According to r2SCAN meta-GGA, the point defect V_Ba^0 in Ba2YHfO6 (Fm-3m) (periodic cell with 40 atoms) has an average nearest-neighbor outward relaxation at the defect site of 0.182 Å and a maximum host-atom displacement of 0.183 Å.
According to r2SCAN meta-GGA, the point defect V_Ti^0 (next to 2 C and 3 O) in Ti8C4O3 (C2/m) (periodic cell with 30 atoms) has an average nearest-neighbor outward relaxation at the defect site of 0.065 Å and a maximum host-atom displacement of 0.107 Å.
According to r2SCAN meta-GGA, the point defect Ag_Sc^0 in Sc2AgGa (P4/mmm) (periodic cell with 32 atoms) has an average nearest-neighbor outward relaxation at the defect site of -0.030 Å and a maximum host-atom displacement of 0.153 Å.
According to r2SCAN meta-GGA, the point defect V_P^0 (site 1 of 3) in Ga6P5Sb (Cm) (periodic cell with 36 atoms) has an average nearest-neighbor outward relaxation at the defect site of -0.005 Å and a maximum host-atom displacement of 0.336 Å.
According to r2SCAN meta-GGA, the point defect Ca_Ga^0 (site 2 of 3) in Ca2Cu3ZnGa4 (P-4m2) (periodic cell with 30 atoms) has an average nearest-neighbor outward relaxation at the defect site of 0.221 Å and a maximum host-atom displacement of 0.263 Å.
At the r2SCAN meta-GGA level, the point defect V_Sb^0 (next to 1 Al and 3 Ga) in In2Ga4AlSb7 (Imm2) (periodic cell with 28 atoms) shows an average nearest-neighbor outward relaxation at the defect site of -0.359 Å and a maximum host-atom displacement of 0.926 Å.
According to r2SCAN meta-GGA, a neutral Ga vacancy (6-fold site) in Y2Pd2Ga3 (C2/m) (28-atom cell) has an average nearest-neighbor outward relaxation at the defect site of -0.043 Å and a maximum host-atom displacement of 0.203 Å.
At the r2SCAN meta-GGA level, the point defect V_Te^0 (site 3 of 3) in Cu2GeTe3 (Fdd2) (periodic cell with 24 atoms) shows an average nearest-neighbor outward relaxation at the defect site of 0.052 Å and a maximum host-atom displacement of 0.578 Å.
At the r2SCAN meta-GGA level, the point defect V_Ti^0 (site 1 of 3) in Ti5TaAl2C4 (P-3m1) (periodic cell with 48 atoms) shows an average nearest-neighbor outward relaxation at the defect site of 0.052 Å and a maximum host-atom displacement of 0.056 Å.
According to r2SCAN meta-GGA, a neutral Ir vacancy (13-fold site) in CrIr2 (P-62m) (27-atom cell) has an average nearest-neighbor outward relaxation at the defect site of -0.033 Å and a maximum host-atom displacement of 0.053 Å.
At the r2SCAN meta-GGA level, the point defect V_P^0 (site 3 of 7) in In3GaAl3P7 (Cm) (periodic cell with 42 atoms) shows an average nearest-neighbor outward relaxation at the defect site of -0.160 Å and a maximum host-atom displacement of 0.749 Å.
At the r2SCAN meta-GGA level, a neutral Ga-on-Cu antisite (next to 3 Ca, 3 Cu and 4 Ga) in Ca3Cu8Ga3 (P-1) (28-atom cell) shows an average nearest-neighbor outward relaxation at the defect site of 0.047 Å and a maximum host-atom displacement of 0.144 Å.
According to r2SCAN meta-GGA, the point defect V_Fe^0 in Sc2FePt (Fm-3m) (periodic cell with 32 atoms) has an average nearest-neighbor outward relaxation at the defect site of -0.001 Å and a maximum host-atom displacement of 0.012 Å.
At the r2SCAN meta-GGA level, the point defect V_Cu^0 (site 2 of 5) in SrZrCu10 (Pmmm) (periodic cell with 24 atoms) shows an average nearest-neighbor outward relaxation at the defect site of 0.039 Å and a maximum host-atom displacement of 0.055 Å.
At the r2SCAN meta-GGA level, a neutral Sc vacancy in ScPt5Pd2 (I4/mmm) (32-atom cell) shows an average nearest-neighbor outward relaxation at the defect site of -0.056 Å and a maximum host-atom displacement of 0.069 Å.
At the r2SCAN meta-GGA level, the point defect V_Sr^0 in Sr (Im-3m) (periodic cell with 32 atoms) shows an average nearest-neighbor outward relaxation at the defect site of -0.178 Å and a maximum host-atom displacement of 0.178 Å.
According to r2SCAN meta-GGA, the point defect V_Si^0 in Ta2RuSi2 (C2/m) (periodic cell with 30 atoms) has an average nearest-neighbor outward relaxation at the defect site of -0.084 Å and a maximum host-atom displacement of 0.268 Å.
At the r2SCAN meta-GGA level, a neutral N vacancy (site 2 of 4) in W3Mo5N4 (Pmm2) (24-atom cell) shows an average nearest-neighbor outward relaxation at the defect site of -0.076 Å and a maximum host-atom displacement of 0.143 Å.
According to r2SCAN meta-GGA, the point defect V_Sb^0 (site 2 of 4) in In2Al5P3Sb4 (Cm) (periodic cell with 42 atoms) has an average nearest-neighbor outward relaxation at the defect site of -0.471 Å and a maximum host-atom displacement of 0.742 Å.
At the r2SCAN+rVV10 level, the point defect Pt_Se^0 (site 5 of 6) in HfZrPtSe6 (P3m1) (periodic cell with 36 atoms) shows an average nearest-neighbor outward relaxation at the defect site of -0.108 Å and a maximum host-atom displacement of 0.158 Å.
According to r2SCAN meta-GGA, the point defect V_As^0 (site 1 of 4) in In3PAs2 (P3m1) (periodic cell with 48 atoms) has an average nearest-neighbor outward relaxation at the defect site of -0.239 Å and a maximum host-atom displacement of 0.552 Å.
At the r2SCAN meta-GGA level, a neutral Ga vacancy (site 2 of 2) in Mg3Ga (R-3m) (32-atom cell) shows an average nearest-neighbor outward relaxation at the defect site of 0.007 Å and a maximum host-atom displacement of 0.090 Å.
At the DFT (PBEsol) level, the point defect V_P^0 (9-fold site) in MgCr6P4 (P-6m2) (periodic cell with 33 atoms) shows an average nearest-neighbor outward relaxation at the defect site of -0.194 Å and a maximum host-atom displacement of 0.292 Å.
According to r2SCAN meta-GGA, a neutral Ni vacancy in ZrTi2NiSi4 (Pm) (32-atom cell) has an average nearest-neighbor outward relaxation at the defect site of -0.237 Å and a maximum host-atom displacement of 1.462 Å.
According to DFT (PBEsol), the point defect V_Bi^0 in Au3InSbBi (P21/m) (periodic cell with 24 atoms) has an average nearest-neighbor outward relaxation at the defect site of 0.091 Å and a maximum host-atom displacement of 0.367 Å.
At the r2SCAN meta-GGA level, the point defect P_Sb^0 (site 3 of 4) in InGa4PSb4 (R3m) (periodic cell with 30 atoms) shows an average nearest-neighbor outward relaxation at the defect site of -0.205 Å and a maximum host-atom displacement of 0.220 Å.
At the r2SCAN meta-GGA level, the point defect V_Rh^0 in Mg2ZrRh (C2/m) (periodic cell with 32 atoms) shows an average nearest-neighbor outward relaxation at the defect site of -0.027 Å and a maximum host-atom displacement of 0.221 Å.
According to r2SCAN meta-GGA, a neutral Zr vacancy (site 1 of 2) in Hf3Zr2N5 (Cm) (30-atom cell) has an average nearest-neighbor outward relaxation at the defect site of 0.271 Å and a maximum host-atom displacement of 0.305 Å.
At the r2SCAN meta-GGA level, the point defect V_Sb^0 in Hf2Zr3Sb3 (P63/mcm) (periodic cell with 32 atoms) shows an average nearest-neighbor outward relaxation at the defect site of -0.112 Å and a maximum host-atom displacement of 0.416 Å.
At the r2SCAN meta-GGA level, the point defect V_O^0 in Ru2BiO6 (P-31m) (periodic cell with 27 atoms) shows an average nearest-neighbor outward relaxation at the defect site of -0.116 Å and a maximum host-atom displacement of 0.282 Å.
According to r2SCAN meta-GGA, a neutral Cu vacancy in CuGaSiSe4 (I-4) (35-atom cell) has an average nearest-neighbor outward relaxation at the defect site of -0.112 Å and a maximum host-atom displacement of 0.137 Å.
According to r2SCAN meta-GGA, the point defect V_Al^0 (next to 8 Al, 2 Cu and 2 Ti) in TiAgCuAl9 (P4mm) (periodic cell with 24 atoms) has an average nearest-neighbor outward relaxation at the defect site of -0.048 Å and a maximum host-atom displacement of 0.180 Å.